DFT results

- gas-phase DEA reaction TaH5 + e⁻ → TaH4 + H⁻: CCSD(T)//ωB97X-D3(BJ) (remark: not checked against measurements) minimum energy thermochemically required for the reaction at 0 K 1.96 eV
- gas-phase reaction Si(OiPr)4 → SiH(OiPr)3 + Me2CO: PBE0-D3(BJ) absolute value of the TS imaginary frequency 483 1/cm, d_TS(C-H), breaking bond 1.590 Å, d_TS(Si-O), breaking bond 2.072 Å, d(Si-H) of the forming bond in the transition state 1.571 Å
- gas-phase dissociation SnH(SiH3)⁺ (rearranged) → SnH⁺ + SiH3: ωB97M-V//ωB97X-D3(BJ) (remark: not checked against measurements) fragmentation energy at 0 K 2.12 eV
- reaction in which the F⁻ anion, accompanied by the NH4⁺ cation, splits the Si–O bond of Si(CH3)3–OSiH3 (a cluster model of a low-dielectric-constant organosilicate) in water, 3 additional explicit water molecules, 1 M preassociated etchant, associative pathway: LC-ωPBE-D3(BJ)/SMD//B3LYP-D4 (remark: this method missed its lab check) Gibbs free energy barrier at 25 °C (largest rise from the reactants or any preceding minimum) 87.9 kJ mol⁻¹, log10 of the pseudo-first-order Eyring rate constant per bond in s⁻¹ at 25 °C and 1 mol/L preassociated etchant -2.6
- hexagonal La2O3 (P-3m1), interstitial H, charge -1: r²SCAN (remark: such values missed their lab check, which had only other elements) ΔE_B(La 3d) relative to the perfect crystal (initial state, mean of 6 atoms 2.7 Å from the defect centre) 0.00 eV, ΔE_B(La 3d) relative to the perfect crystal (initial state, mean of 6 atoms 4.9 Å from the defect centre) -0.22 eV
- alpha-Al2O3, carbon-carbon pair (C_Al–C_Al), global-minimum configuration found for each charge state: HSE06 (remark: not checked against measurements) ε(3+/4+) − E_v 0.09 eV
- the gas-phase reaction GaEt3 → GaHEt2 + C2H4: r²SCAN-D4//PBE0-D3(BJ) (remark: the same calculation in ωB97M-V missed its lab check) ΔH^‡(298 K), single step 123.3 kJ mol⁻¹
- CH3OH adsorbed on Al/Sc-terminated Al3Sc(111): detailed balance with unit sticking on optB88-vdW//rev-vdW-DF2 (remark: the same calculation in rev-vdW-DF2 missed its lab check on binding energies) log₁₀ of the desorption rate coefficient in s⁻¹ at 200 °C 6.4, log₁₀ of the desorption rate coefficient in s⁻¹ at 300 °C 8.0, log₁₀ of the desorption rate coefficient in s⁻¹ at 400 °C 9.0